Relaxed structures from a DFT study of BH3 adsorbed on Mo(321) precovered with 10.8 F per nm²

They can include metastable forms and reference structures, such as a clean host or a free molecule. Learned potentials proposed many of the starting structures, and made any amorphous part.

A slab (BF12H3Mo66), relaxed in rev-vdW-DF2 with the first 30 atoms held:
82
Lattice="9.9571 0 0 -1.9914 11.1768 0 0 0 22.5" pbc="T T F"
Mo 0 0 6
Mo 7.966 1.863 6
Mo 5.974 3.726 6
Mo 3.983 5.588 6
Mo 1.991 7.451 6
Mo 0 9.314 6
Mo 2.987 0.532 6.841
Mo 0.996 2.395 6.841
Mo 8.961 4.258 6.841
Mo 6.97 6.121 6.841
Mo 4.978 7.983 6.841
Mo 2.987 9.846 6.841
Mo 5.974 1.065 7.683
Mo 3.983 2.927 7.683
Mo 1.991 4.79 7.683
Mo 0 6.653 7.683
Mo 7.966 8.516 7.683
Mo 5.974 10.379 7.683
Mo 8.961 1.597 8.525
Mo 6.97 3.46 8.525
Mo 4.978 5.322 8.525
Mo 2.987 7.185 8.525
Mo 0.996 9.048 8.525
Mo -0.996 10.911 8.525
Mo 3.983 0.266 9.366
Mo 1.991 2.129 9.366
Mo 0 3.992 9.366
Mo 7.966 5.854 9.366
Mo 5.974 7.717 9.366
Mo 3.983 9.58 9.366
Mo 6.992 0.819 10.209
Mo 4.989 2.668 10.212
Mo 3.002 4.538 10.211
Mo 1.012 6.403 10.235
Mo -0.979 8.26 10.179
Mo 6.99 10.129 10.215
Mo 2.027 8.78 11.042
Mo 0.048 1.327 11.115
Mo 8.009 3.171 11.081
Mo 6.019 5.033 11.087
Mo 4.019 6.902 11.081
Mo 0.042 10.617 11.096
Mo 5.013 9.338 11.821
Mo 3.002 1.872 11.863
Mo 0.999 3.738 11.875
Mo -0.981 5.577 11.88
Mo 6.985 7.469 11.85
Mo 3.005 11.174 11.869
Mo 7.954 0.424 12.742
Mo 5.925 2.276 12.72
Mo 3.923 4.191 12.756
Mo 1.966 6.099 12.751
Mo -0.019 7.886 12.763
Mo 7.954 9.739 12.753
Mo 6.97 4.892 13.506
Mo 5.011 6.736 13.483
Mo 3.041 8.555 13.53
Mo 1.067 10.444 13.521
Mo 1.046 1.164 13.555
Mo 9.059 3.009 13.642
Mo 5.987 9.021 14.313
Mo 4.001 10.921 14.349
Mo 3.989 1.563 14.38
Mo 2.045 3.442 14.37
Mo -0.048 5.266 14.412
Mo 7.923 7.121 14.368
F 6.947 3.059 14.54
F 9.04 1.157 14.642
F 5.036 4.956 14.637
H 0.03 8.326 14.598
B 1.234 7.794 14.672
F -0.831 10.598 14.715
H 1.915 9.044 14.937
F 4.111 7.577 15.207
F 9.167 3.674 15.609
F 1.504 4.778 15.803
H 1.297 7.353 15.789
F 5.245 10.228 15.831
F 5.224 0.88 15.891
F 3.245 2.728 15.903
F -0.969 6.344 15.945
F 7.12 8.256 15.879

A slab (BF12H3Mo66), relaxed in rev-vdW-DF2 with the first 30 atoms held:
82
Lattice="9.9571 0 0 -1.9914 11.1768 0 0 0 22.5" pbc="T T F"
Mo 0 0 6
Mo 7.966 1.863 6
Mo 5.974 3.726 6
Mo 3.983 5.588 6
Mo 1.991 7.451 6
Mo 0 9.314 6
Mo 2.987 0.532 6.841
Mo 0.996 2.395 6.841
Mo 8.961 4.258 6.841
Mo 6.97 6.121 6.841
Mo 4.978 7.983 6.841
Mo 2.987 9.846 6.841
Mo 5.974 1.065 7.683
Mo 3.983 2.927 7.683
Mo 1.991 4.79 7.683
Mo 0 6.653 7.683
Mo 7.966 8.516 7.683
Mo 5.974 10.379 7.683
Mo 8.961 1.597 8.525
Mo 6.97 3.46 8.525
Mo 4.978 5.322 8.525
Mo 2.987 7.185 8.525
Mo 0.996 9.048 8.525
Mo -0.996 10.911 8.525
Mo 3.983 0.266 9.366
Mo 1.991 2.129 9.366
Mo 0 3.992 9.366
Mo 7.966 5.854 9.366
Mo 5.974 7.717 9.366
Mo 3.983 9.58 9.366
Mo 6.988 0.813 10.201
Mo 4.991 2.662 10.226
Mo 3.002 4.534 10.229
Mo 1.012 6.41 10.224
Mo -0.977 8.273 10.182
Mo 6.987 10.124 10.209
Mo 0.057 1.321 11.101
Mo 8.009 3.176 11.09
Mo 6.016 5.033 11.084
Mo 4.016 6.903 11.079
Mo 2.02 8.781 11.051
Mo 0.042 10.617 11.088
Mo 1.021 3.752 11.848
Mo -0.983 5.6 11.837
Mo 6.981 7.464 11.85
Mo 5.012 9.339 11.82
Mo 3.012 1.853 11.905
Mo 2.985 11.165 11.898
Mo 7.936 0.423 12.719
Mo 5.94 2.284 12.73
Mo 3.942 4.177 12.78
Mo 1.968 6.09 12.779
Mo -0.008 7.889 12.765
Mo 7.947 9.741 12.75
Mo 0.994 1.202 13.538
Mo 8.981 3.026 13.528
Mo 6.984 4.887 13.505
Mo 5.014 6.731 13.473
Mo 3.024 8.528 13.548
Mo 1.123 10.415 13.666
Mo 7.932 7.123 14.342
Mo 5.987 9.018 14.308
Mo 4.046 10.949 14.343
Mo 3.92 1.549 14.389
Mo 1.969 3.405 14.393
Mo -0.016 5.259 14.369
F 7.074 3.124 14.633
F 5.065 4.962 14.64
H 0.092 8.309 14.616
F -1.016 10.556 14.573
F 9.026 1.257 14.659
B 1.26 7.659 14.707
H 2.016 8.658 15.138
F 4.203 7.593 15.222
F 1.25 11.059 15.632
F 5.504 1.149 15.746
H 1.157 7.03 15.738
F 5.283 10.245 15.826
F 3.187 2.755 15.91
F 1.072 4.411 15.942
F 8.854 6.14 15.924
F 7.157 8.263 15.861

A slab (BF12H3Mo66), relaxed in rev-vdW-DF2 with the first 30 atoms held:
82
Lattice="9.9571 0 0 -1.9914 11.1768 0 0 0 22.5" pbc="T T F"
Mo 0 0 6
Mo 7.966 1.863 6
Mo 5.974 3.726 6
Mo 3.983 5.588 6
Mo 1.991 7.451 6
Mo 0 9.314 6
Mo 2.987 0.532 6.841
Mo 0.996 2.395 6.841
Mo 8.961 4.258 6.841
Mo 6.97 6.121 6.841
Mo 4.978 7.983 6.841
Mo 2.987 9.846 6.841
Mo 5.974 1.065 7.683
Mo 3.983 2.927 7.683
Mo 1.991 4.79 7.683
Mo 0 6.653 7.683
Mo 7.966 8.516 7.683
Mo 5.974 10.379 7.683
Mo 8.961 1.597 8.525
Mo 6.97 3.46 8.525
Mo 4.978 5.322 8.525
Mo 2.987 7.185 8.525
Mo 0.996 9.048 8.525
Mo -0.996 10.911 8.525
Mo 3.983 0.266 9.366
Mo 1.991 2.129 9.366
Mo 0 3.992 9.366
Mo 7.966 5.854 9.366
Mo 5.974 7.717 9.366
Mo 3.983 9.58 9.366
Mo 6.985 0.809 10.214
Mo 5.005 2.675 10.187
Mo 3.004 4.542 10.192
Mo 1.006 6.405 10.21
Mo -0.993 8.274 10.242
Mo 6.982 10.115 10.212
Mo 0.025 1.309 11.048
Mo 8 3.191 11.124
Mo 6.016 5.053 11.084
Mo 4.011 6.923 11.058
Mo 2.046 8.768 11.098
Mo 0.044 10.626 11.087
Mo 3.022 1.878 11.828
Mo 0.993 3.759 11.842
Mo 5.013 0.009 11.85
Mo 8.954 5.585 11.902
Mo 6.987 7.44 11.887
Mo 5.029 9.319 11.874
Mo 5.938 2.328 12.716
Mo 3.929 4.195 12.652
Mo 1.966 6.047 12.743
Mo 7.989 0.479 12.783
Mo -0.031 7.893 12.764
Mo 7.97 9.801 12.876
Mo 1.11 1.227 13.42
Mo 9.017 3.002 13.528
Mo 1.024 10.485 13.519
Mo 4.984 6.671 13.554
Mo 3.052 8.626 13.562
Mo 6.79 4.799 13.663
Mo 3.984 1.596 14.324
Mo 0.089 5.32 14.308
Mo 7.929 7.138 14.338
Mo 2.064 3.493 14.352
Mo 5.944 8.998 14.387
Mo 3.97 10.838 14.354
F 1.154 8.654 14.621
F 8.299 1.377 14.7
F 6.055 3.086 14.706
F 3.115 6.853 14.687
H 7.954 10.013 14.745
B -0.903 10.711 14.888
H 0.713 0.702 15.245
F 8.31 4.068 15.212
F 5.662 5.626 15.261
F -0.682 6.568 15.79
H -0.313 10.194 15.806
F 5.086 0.725 15.871
F 3.198 2.71 15.878
F 1.232 4.556 15.892
F 7.04 8.129 15.923
F 5.171 10.129 15.909

A slab (BF12H3Mo66), relaxed in rev-vdW-DF2 with the first 30 atoms held:
82
Lattice="9.9571 0 0 -1.9914 11.1768 0 0 0 22.5" pbc="T T F"
Mo 0 0 6
Mo 7.966 1.863 6
Mo 5.974 3.726 6
Mo 3.983 5.588 6
Mo 1.991 7.451 6
Mo 0 9.314 6
Mo 2.987 0.532 6.841
Mo 0.996 2.395 6.841
Mo 8.961 4.258 6.841
Mo 6.97 6.121 6.841
Mo 4.978 7.983 6.841
Mo 2.987 9.846 6.841
Mo 5.974 1.065 7.683
Mo 3.983 2.927 7.683
Mo 1.991 4.79 7.683
Mo 0 6.653 7.683
Mo 7.966 8.516 7.683
Mo 5.974 10.379 7.683
Mo 8.961 1.597 8.525
Mo 6.97 3.46 8.525
Mo 4.978 5.322 8.525
Mo 2.987 7.185 8.525
Mo 0.996 9.048 8.525
Mo -0.996 10.911 8.525
Mo 3.983 0.266 9.366
Mo 1.991 2.129 9.366
Mo 0 3.992 9.366
Mo 7.966 5.854 9.366
Mo 5.974 7.717 9.366
Mo 3.983 9.58 9.366
Mo 6.981 0.81 10.213
Mo 4.999 2.677 10.203
Mo 3.002 4.557 10.21
Mo 1.01 6.39 10.2
Mo -0.983 8.259 10.215
Mo 6.986 10.117 10.215
Mo 0.05 1.31 11.084
Mo 7.993 3.186 11.096
Mo 6.013 5.04 11.083
Mo 4.008 6.928 11.054
Mo 2.029 8.759 11.079
Mo 0.053 10.629 11.104
Mo 3.012 1.882 11.837
Mo 5.001 0.021 11.858
Mo 0.997 3.727 11.852
Mo -0.99 5.594 11.884
Mo 6.991 7.436 11.869
Mo 5.001 9.326 11.867
Mo 3.936 4.201 12.681
Mo -0.009 7.885 12.743
Mo 7.926 9.729 12.73
Mo 7.941 0.456 12.761
Mo 5.965 2.33 12.753
Mo 2.019 6.074 12.825
Mo 1.048 1.162 13.533
Mo 9.039 3.018 13.454
Mo 5.045 6.708 13.523
Mo 1.006 10.513 13.542
Mo 6.839 4.772 13.65
Mo 3.102 8.632 13.567
Mo 3.98 1.575 14.347
Mo 2.014 3.397 14.348
Mo 0.018 5.294 14.321
Mo 7.959 7.176 14.31
Mo 5.971 9.06 14.38
Mo 3.984 10.869 14.398
F 9.059 1.245 14.628
F 0.909 8.734 14.596
F -0.941 10.557 14.642
F 6.041 3.116 14.741
H 1.847 6.399 14.653
B 3.136 6.746 14.861
F 8.348 4.01 15.201
F 5.958 5.745 15.279
H 2.996 7.927 15.349
H 3.508 6.061 15.777
F -0.739 6.516 15.814
F 7.236 8.379 15.843
F 5.105 0.753 15.912
F 3.174 2.672 15.899
F 1.109 4.388 15.893
F 5.235 10.23 15.913

A slab (BF12H3Mo66), relaxed in rev-vdW-DF2 with the first 30 atoms held:
82
Lattice="9.9571 0 0 -1.9914 11.1768 0 0 0 22.5" pbc="T T F"
Mo 0 0 6
Mo 7.966 1.863 6
Mo 5.974 3.726 6
Mo 3.983 5.588 6
Mo 1.991 7.451 6
Mo 0 9.314 6
Mo 2.987 0.532 6.841
Mo 0.996 2.395 6.841
Mo 8.961 4.258 6.841
Mo 6.97 6.121 6.841
Mo 4.978 7.983 6.841
Mo 2.987 9.846 6.841
Mo 5.974 1.065 7.683
Mo 3.983 2.927 7.683
Mo 1.991 4.79 7.683
Mo 0 6.653 7.683
Mo 7.966 8.516 7.683
Mo 5.974 10.379 7.683
Mo 8.961 1.597 8.525
Mo 6.97 3.46 8.525
Mo 4.978 5.322 8.525
Mo 2.987 7.185 8.525
Mo 0.996 9.048 8.525
Mo -0.996 10.911 8.525
Mo 3.983 0.266 9.366
Mo 1.991 2.129 9.366
Mo 0 3.992 9.366
Mo 7.966 5.854 9.366
Mo 5.974 7.717 9.366
Mo 3.983 9.58 9.366
Mo 6.984 0.805 10.213
Mo 4.993 2.673 10.225
Mo 3.003 4.54 10.23
Mo 1.009 6.406 10.178
Mo -0.974 8.267 10.218
Mo 6.987 10.126 10.201
Mo 4.015 6.915 11.049
Mo 0.053 1.313 11.091
Mo 8.006 3.17 11.088
Mo 6.011 5.045 11.077
Mo 2.029 8.766 11.104
Mo 0.051 10.629 11.091
Mo 1.007 3.74 11.832
Mo 7.001 7.477 11.826
Mo 4.984 0.015 11.894
Mo 3.02 1.855 11.891
Mo -0.981 5.596 11.85
Mo 4.993 9.308 11.868
Mo 7.928 0.417 12.721
Mo 7.934 9.735 12.722
Mo 5.926 2.348 12.759
Mo 3.96 4.213 12.769
Mo 1.974 6.019 12.762
Mo 0 7.874 12.767
Mo 1.009 1.17 13.522
Mo 8.982 3.015 13.518
Mo 6.996 4.884 13.484
Mo 5.036 6.688 13.541
Mo 3.064 8.578 13.526
Mo 1.1 10.464 13.677
Mo 7.988 7.152 14.312
Mo 3.933 1.561 14.405
Mo 1.973 3.382 14.376
Mo -0.036 5.244 14.352
Mo 5.997 9.058 14.354
Mo 4.05 10.926 14.361
F 7.076 3.103 14.621
H 2.001 6.448 14.611
F -0.998 10.511 14.553
F 9.047 1.249 14.658
B 3.224 5.987 14.697
F 1.084 8.62 14.682
H 3.886 7.175 14.984
F 6.077 5.692 15.213
F 1.244 11.121 15.64
F 5.511 1.136 15.76
H 3.274 5.447 15.774
F 7.24 8.352 15.832
F 3.149 2.713 15.932
F 0.959 4.324 15.927
F -0.824 6.379 15.872
F 5.271 10.23 15.885

A slab (F12Mo66), relaxed in rev-vdW-DF2 with the first 30 atoms held:
78
Lattice="9.9571 0 0 -1.9914 11.1768 0 0 0 22.5" pbc="T T F"
Mo 0 0 6
Mo 7.966 1.863 6
Mo 5.974 3.726 6
Mo 3.983 5.588 6
Mo 1.991 7.451 6
Mo 0 9.314 6
Mo 2.987 0.532 6.841
Mo 0.996 2.395 6.841
Mo 8.961 4.258 6.841
Mo 6.97 6.121 6.841
Mo 4.978 7.983 6.841
Mo 2.987 9.846 6.841
Mo 5.974 1.065 7.683
Mo 3.983 2.927 7.683
Mo 1.991 4.79 7.683
Mo 0 6.653 7.683
Mo 7.966 8.516 7.683
Mo 5.974 10.379 7.683
Mo 8.961 1.597 8.525
Mo 6.97 3.46 8.525
Mo 4.978 5.322 8.525
Mo 2.987 7.185 8.525
Mo 0.996 9.048 8.525
Mo -0.996 10.911 8.525
Mo 3.983 0.266 9.366
Mo 1.991 2.129 9.366
Mo 0 3.992 9.366
Mo 7.966 5.854 9.366
Mo 5.974 7.717 9.366
Mo 3.983 9.58 9.366
Mo 6.988 0.813 10.209
Mo 5.002 2.677 10.208
Mo 3.012 4.546 10.199
Mo 1.014 6.394 10.212
Mo -0.979 8.256 10.217
Mo 6.984 10.124 10.214
Mo 0.039 1.318 11.062
Mo 7.995 3.193 11.117
Mo 6.011 5.05 11.099
Mo 4.021 6.921 11.069
Mo 2.043 8.758 11.089
Mo 0.047 10.624 11.063
Mo 3 1.877 11.835
Mo 4.992 0.019 11.857
Mo 0.994 3.73 11.871
Mo -0.999 5.605 11.892
Mo 6.984 7.441 11.874
Mo 4.999 9.322 11.87
Mo 5.966 2.32 12.744
Mo 3.919 4.182 12.683
Mo -0.025 7.925 12.749
Mo 7.953 9.76 12.719
Mo 7.952 0.456 12.773
Mo 1.967 6.046 12.753
Mo 1.033 1.064 13.456
Mo 9.058 3.039 13.483
Mo 3.064 8.637 13.546
Mo 0.986 10.519 13.48
Mo 5.03 6.71 13.569
Mo 6.818 4.796 13.667
Mo 3.938 1.559 14.34
Mo 2.044 3.461 14.348
Mo 0.084 5.329 14.308
Mo 7.974 7.196 14.326
Mo 6.019 9.063 14.376
Mo 3.987 10.84 14.371
F 9.098 1.262 14.655
F 6.044 3.096 14.719
F 3.124 6.866 14.675
F 1.113 8.786 14.666
F 8.311 4.023 15.207
F 5.717 5.658 15.267
F -0.683 6.566 15.793
F 5.084 0.722 15.879
F 3.134 2.644 15.899
F 1.252 4.571 15.878
F 7.202 8.319 15.889
F 5.24 10.204 15.904
